DFT results

revPBE run on Ga₂AsBi(112̄0) surface (R3m, No. 160), 8.4 Å thick film finished: electron affinity = 3.4 eV
PBE+D3(BJ) run on BiSbTe₃ (P2/m, No. 10), isolated sheet, 1-layer finished: mean distance to the nearest neighbour = 3.031 Å, height between the outermost atoms = 7.528 Å, lattice constant a = 4.280 Å, lattice constant b = 7.442 Å
GGA-PBE run on ordered Pd₂Ge₀.₅Si₀.₅ (P6̄, No. 174), germanium-site gallium (Ga_Ge) (site 3 of 3), sublattice concentration 1/6 finished: substitution energy = -0.3 eV
SevenNet-l3i5 (machine-learned potential) run on GaNbO4 (Pmc21), neutral Ga vacancy, 24-atom cell, from the pure elements finished: formation energy = 5.2 eV
vdW-DF-cx run on zinc blende Si₀.₅Ge₀.₅(110) surface (F4̄3m, No. 216), 5.9 Å film with H-terminated surfaces finished: surface energy relative to the bulk and H2 molecules = 0.297 J/m²
GGA-PBE run on SiO2 (Cc), (010) surface, 4.4 Å film finished: computed band gap = 5.4 eV; vs experiment: bulk SiO2 (phase not stated): band gap 9.0 eV (300 K)
HSE06@PBE run on In₃GaP₂As₂(010) surface (Cm, No. 8), 6.2 Å thick film finished: electron affinity = 4.4 eV
r2SCAN meta-GGA run on WSnTe₃Se (C2/m, No. 12) finished: volume = 32 Å³ per atom